DD-PBE0 on HSE06 geometries run on 3C-SiC (space group F-43m), Zn on Si's site, 3C polytype, charge 0, spin 1, about C3v symmetry, nucleus: C with 3 Si at 1.84 Å and 1 Zn at 1.96 Å, 3.36 Å from the atom with the most spin finished: carbon-13 contact hyperfine coupling = -2.91 MHz, dipolar part of the ¹³C hyperfine interaction, (A∥ − A_iso)/2 = -1.18 MHz, ∫(ρ↑ − ρ↓) dV over the atom's Voronoi cell = 0.034 electrons
DFT (r2SCAN) run on ordered Ga₀.₁₂₅Al₀.₈₇₅N (space group Cm), Crᵢ center, ordered alloy (remark: a lower state may be missing) finished: Cr local moment for q = -2 (PAW sphere) = 3.01 μB
RPBE on rescaled r²SCAN geometries run on ruthenium (space group P6₃/mmc), substitutional-interstitial Cu-N pair (Cu on the Ru site), 96-site cell, d_pair = 4.46 Å, 1 host neighbor in common, CN(N–Ru) = 6 (remark: not checked against measurements; may not be converged with the k-mesh) finished: binding energy (positive for attraction) = 0.029 eV
rev-vdW-DF2 run on hydroxylated α-Al2O3(0001), with 15.3 bridging OH per nm², band of the Si-O stretch of O bonded to two Al and Si (one mode per cell) at the reacting site before the step O-H* + O-SiMe2(NMe2)* → (O)2SiMe2* + HNMe2 (earlier: SiMe2(NMe2)2 binds at O-H and loses NMe2 as HNMe2), 1.4 nm² cell finished: average bond length for the stretching mode = 1.657 angstrom